Simulation summary

In2Hf2O7 (space group C2/m) | r2SCAN meta-GGA | calculated band gap 3.24 eV
monoclinic In2GaP2As (space group Cm, monoclinic), (010)-oriented surface, 4.1-Å-thick slab | r²SCAN+D3(BJ)-ATM | calculated band gap 2.01 eV
tetragonal HfTi4N5 (space group I4/mmm, tetragonal), (110)-oriented surface, 4.3-Å-thick slab | HSE06 hybrid DFT | calculated band gap 0.00 eV
orthorhombic LaYNiCu (space group Amm2, orthorhombic), (110)-oriented surface, 8.5-Å-thick slab | DFT-LDA | calculated band gap 0.00 eV
rhombohedral TiNb3C3 (space group R3m, rhombohedral), (11-20)-oriented surface, 6.2-Å-thick slab | HSEsol | calculated band gap 0.00 eV
tetragonal IrRh2Pt (space group P4/mmm, tetragonal), (110)-oriented surface, 5.7-Å-thick slab | HSEsol+SOC | calculated band gap 0.00 eV
HfAuAg, film, in (110) orientation,, thickness of about 8 Å, with substitution of the outermost Ag by Hg | r2SCAN meta-GGA | calculated band gap 0.00 eV
SrCaAg2As2 (space group P-3m1), (11-20) surface, 11.1 Å film | HISS | calculated band gap 0.75 eV